Calculated properties

PBEsol predicts that Mg1 Na2 Sn1 [#194] ((0001) biaxial strain, ε = -3%) has a strain energy E_s of 14.57 meV per atom and a mean in-plane stress (negative in compression) of -2.899 GPa.